{"compound": "the gas-phase ion-pair formation e⁻ + Rh(NH2)(chd) → Rh(NH2)⁻ + chd⁺ + e⁻", "system": "chd: 1,3-cyclohexadiene", "method": "CCSD(T)//ωB97X-D3(BJ)", "remark": "not checked against measurements; some of this molecule's thresholds have a large triples correction", "reaction threshold energy from thermochemistry at 0 K [eV]": 10.65}
{"compound": "aniline adsorbed on fluorinated monoclinic ZrO2(001), with 7.5 bridging F per nm²", "system": "coverage 0.93 per nm², intact", "method": "ωB97M-V//r2SCAN+rVV10", "remark": "not checked against measurements", "E_ads (negative for stable adsorption) [eV]": -1.63}
{"compound": "gaseous MgH(NEt2)⁻", "system": "doublet, anion of: (diethylamido)hydridomagnesium", "method": "ωB97X-D3(BJ)", "remark": "the ion is at best metastable", "stockholder (Hirshfeld) charge on Mg [e]": -0.09, "Hirshfeld charge on the terminal H atom bonded to the central Mg [e]": -0.32, "total Hirshfeld charge of the N(C2H5)2 fragment [e]": -0.60, "Hirshfeld spin population ρ_spin(Mg)": 0.83, "spin population (Hirshfeld) of the terminal hydrogen attached to the central magnesium": 0.06, "integrated Hirshfeld spin density on the diethylamido ligand": 0.11}
{"compound": "In-Ga-Zn oxide (amorphous, 2:3:1 metal atomic ratio)", "system": "O atom (bonded to 1 In, 1 Ga and 2 Zn; 2.91 Å from the defect) at interstitial H (charge -1; as a hydroxyl; nearest metals Zn at 2.4 Å, Zn at 2.5 Å, In at 2.6 Å, Ga at 2.9 Å and Ga at 3.3 Å)", "method": "HSE06 on r2SCAN geometries", "remark": "such values missed their lab check; a learned potential made the glass; metals trap two of the electrons, and in HSE06 such forms are almost never as stable as charge +1; includes a lasting rearrangement of the glass; the sign means little, as η is near 1", "¹⁷O QCC (C_Q) [MHz]": -1.41}
{"compound": "Aurivillius-phase SrBi2Ta2O9", "space_group": "Cmc21", "system": "substitutional Se impurity at the O site, Wyckoff 8b site, 1-fold coordinated by Ta, mean neighbour distance 1.89 Å", "method": "r2SCAN with HSE06 band edges", "remark": "an unsure finite-size correction; the host's gap is unsure", "trap level Et − Ev (+6/0) [eV]": 2.05, "trap depth Ec − Et (+6/0) [eV]": 1.72}
{"compound": "carbon interstitial (C_i) in the vicinity of the Al2O3–4H-SiC(0001) interface", "system": "interface 2 between 4H-SiC (C face, (000-1)) and amorphous Al2O3, 4.4 Å into the Al2O3, bonded to 1 Al + 2 O at charge +2, to 3 Al + 1 O at charge -2", "method": "TASK", "remark": "one site in one model; includes a wider rearrangement of the stack; the same calculation in HSE06 missed its lab check", "ε(+2/0) − E_VBM, 4H-SiC [eV]": 1.05, "ε(0/-1) − E_VBM, 4H-SiC [eV]": 1.34}
{"compound": "the gas-phase protolysis MoBr4 + CH3CH(CH3)OH → Mo(CH3CH(CH3)O)Br3 + HBr", "method": "ωB97X-D3(BJ)", "reaction entropy ΔSr (298 K, 1 bar) [J/(mol K)]": -12.5, "zero-point energy correction to the reaction enthalpy [kJ mol⁻¹]": -11.4}
{"compound": "m-HfO2 (111) slab in vacuum (P21/c, 6 cation layers)", "system": "unpassivated slab, 1 La in place of Hf and 1 interstitial H per 49 Å² in-plane cell, dopants in the topmost cation layer", "method": "LDA on r2SCAN+rVV10 geometries", "remark": "the same calculation in r2SCAN+rVV10 missed its lab check", "dopant segregation energy (mid-film reference, negative when segregation is favored) [eV per La]": -2.677}